compound	space group	case	functional	remark	lowest-magnitude ⁵⁵Mn principal HFCC Aii [MHz]	⁵⁵Mn principal hyperfine coupling constant of intermediate magnitude [MHz]	⁵⁵Mn principal hyperfine coupling constant (largest in magnitude) [MHz]	⁵⁵Mn A_iso (core-polarisation contribution) [MHz]
wurtzite GaN	P6₃mc, no. 186	germanium on the gallium site adjacent to manganese on the gallium site (Ge_{Ga}–Mn_{Ga}), charge 0, spin 5/2, about C1 symmetry, nucleus: Mn with 4 N at 2.06 to 2.11 Å, part of the defect and with the most spin	HSE	transition-metal guests' couplings missed their lab check; the orbital term is left out, and may be large	-106	-107	-109	-224
rutile SnO₂	P4₂/mnm, no. 136	manganese on the tin site (Mn_{Sn}), charge +1, spin 2, about C2v symmetry, nucleus: Mn with 6 O at 1.85 to 2.05 Å, part of the defect and with the most spin	HSE	transition-metal guests' couplings missed their lab check; the orbital term is left out, and may be large	-92.0	-104	-105	-192